At the r2SCAN level, the (001) surface plane of Ni5SiB (space group #123) shows a surface energy of 2.37 J/m².
At the r2SCAN+rVV10 level, Mo3Te4 (space group R-3) shows a formation energy of -0.29 eV per atom.
At the r2SCAN level, Sc3HfN4 (space group #65) shows a bulk modulus of 230 GPa.
At the r2SCAN level, the (10-12) surface plane of SrLaPt8B2 (space group #191) shows a work function of 4.45 eV.
According to r2SCAN, the (10-10) surface plane of C14 Laves phase ZrFe2 has an adsorption energy of O by r2SCAN of -3.112 eV.
According to r2SCANh, Ca8Ti8Te7SeO48 (space group #149) has a net magnetic moment of 0.00 μB per atom.
According to r2SCAN+rVV10, the (131) surface plane of LaGaBiSb (space group #20) has a surface energy of 0.76 J/m².
At the r2SCAN level, the (10-11) surface plane of Sm2Rh3Ge (space group #166) shows a surface energy of 1.55 J/m².